Calculated properties

LDA gives monoclinic (P21/c) HfO2 with La on 6.25% of the cation sites, compensating vacancies on 1.56% of the O sites and uncompensated vacancies on 1.56% of the O sites (stress-free, one quasi-random Hf30La2O62 cell) (remark: not checked against measurements) an energy relative to the polar orthorhombic Pca2_1 phase of -20.3 meV per formula unit. r2SCAN gives Ca-doped orthorhombic Pbcn Hf0.75Zr0.25O2 with 3.12% of cation sites doped and charge-compensating O vacancies on 1.56% of O sites (stress-free, one quasi-random Hf23Zr8CaO63 cell) (remark: not checked against measurements) an energy relative to the polar orthorhombic Pca2_1 phase of 54.9 meV per formula unit. r²SCAN+rVV10 gives antipolar orthorhombic (Pbca) HfO2 with Sc on 6.25% of the cation sites and V on 6.25% of the cation sites (stress-free, one quasi-random Hf28Sc2V2O64 cell) (remark: not checked against measurements) an energy relative to the polar orthorhombic Pca2_1 phase of -10.2 meV per formula unit. r²SCAN+rVV10 predicts that t-phase Hf0.5Zr0.5O2 (space group P42/nmc) with 6.25 cation% Mg and 12.5 cation% Nb (stress-free, one quasi-random Hf13Zr13Nb4Mg2O64 cell) (remark: this method missed its lab check; the tetragonal cell is distorted, and is tetragonal only on average) has an energy relative to the polar orthorhombic Pca2_1 phase of 36.2 meV per formula unit. r²SCAN+rVV10 gives non-polar orthorhombic (Pbcn) ZrO2 with N on 3.12% of the anion sites and Cl on 3.12% of the anion sites (stress-free, Zr32O60N2Cl2 cell) (remark: not checked against measurements) an energy relative to the polar orthorhombic Pca2_1 phase of 64.7 meV per formula unit. HSE06 on r²SCAN+rVV10 geometries gives the monoclinic P21/c phase of HfO2 with 6.25% of its cations replaced by Y, one adjacent cation plane after another along the c axis of the polar phase, and 1.56% of its O atoms removed for charge neutrality (stress-free, Hf30Y2O63 cell) (remark: not checked against measurements) an energy relative to the polar orthorhombic Pca2_1 phase of -63.0 meV per formula unit. LDA predicts that P21/c ZrO2 with 6.25% of the cations replaced by Mg and 12.5% by Nb (stress-free, one quasi-random Zr26Nb4Mg2O64 cell) (remark: not checked against measurements) has an energy relative to the polar orthorhombic Pca2_1 phase of -50.8 meV per formula unit. r²SCAN+rVV10 predicts that tetragonal (P42/nmc) Hf0.25Zr0.75O2 with Ti on 3.12% of the cation sites (stress-free, one quasi-random Zr24Hf7TiO64 cell) (remark: this method missed its lab check) has an energy relative to the polar orthorhombic Pca2_1 phase of 33.3 meV per formula unit. HSE06 on r²SCAN+rVV10 geometries predicts that t-phase ZrO2 (space group P42/nmc) with 6.25 cation% Sr and 6.25 cation% W (stress-free, one quasi-random Zr28Sr2W2O64 cell) (remark: the same calculation in r2SCAN+rVV10 missed its lab check) has an energy relative to the polar orthorhombic Pca2_1 phase of -19.5 meV per formula unit. r2SCAN gives antipolar orthorhombic Pbca ZrO2 with cation fractions of 6.25% strontium and 6.25% molybdenum (stress-free, one quasi-random Zr28Sr2Mo2O64 cell) (remark: not checked against measurements) an energy relative to the polar orthorhombic Pca2_1 phase of -2.3 meV per formula unit. PBEsol predicts that non-polar orthorhombic (Pbcn) HfO2 with Mg on 6.25% of the cation sites and Nb on 12.5% of the cation sites (stress-free, one quasi-random Hf26Nb4Mg2O64 cell) (remark: not checked against measurements) has an energy relative to the polar orthorhombic Pca2_1 phase of 45.2 meV per formula unit. r²SCAN+rVV10 predicts that the antipolar Pbca phase of Hf0.25Zr0.75O2 with 3.12% Si substitution on the cation sublattice (stress-free, one quasi-random Zr24Hf7SiO64 cell) (remark: not checked against measurements) has an energy relative to the polar orthorhombic Pca2_1 phase of -1.2 meV per formula unit. HSE06 on r²SCAN+rVV10 geometries gives P21/c HfO2 with 6.25% of the cations replaced by Si and 6.25% by Ti (stress-free, one quasi-random Hf28Si2Ti2O64 cell) (remark: not checked against measurements; the polar phase is strongly distorted; a more distorted form of the stress-free monoclinic phase is lower) an energy relative to the polar orthorhombic Pca2_1 phase of -43.6 meV per formula unit. LDA predicts that t-HfO2 (space group P42/nmc) with 3.12% Ca on cation sites, 1.56% compensating V_O and 3.12% uncompensated V_O, each per O site (stress-free, one quasi-random Hf31CaO61 cell) (remark: the same calculation in r2SCAN+rVV10 missed its lab check; the tetragonal cell is distorted, and is tetragonal only on average) has an energy relative to the polar orthorhombic Pca2_1 phase of 40.3 meV per formula unit. PBEsol gives t-phase ZrO2 (space group P42/nmc) with 3.12 cation% Ge and 3.12 cation% Sn (stress-free, one quasi-random Zr30GeSnO64 cell) (remark: the same calculation in r2SCAN+rVV10 missed its lab check) an energy relative to the polar orthorhombic Pca2_1 phase of 0.1 meV per formula unit. LDA predicts that P21/c ZrO2 with 6.25% of the cations replaced by Ca and 6.25% by W (stress-free, one quasi-random Zr28Ca2W2O64 cell) (remark: not checked against measurements) has an energy relative to the polar orthorhombic Pca2_1 phase of -29.6 meV per formula unit.